First-principles data

r²SCAN predicts that the 193Ir Mössbauer spectrum of CaFeIrSi2 (I-4m2) has an isomer shift (IS) at the Ir site relative to Ir metal of 0.40 mm/s.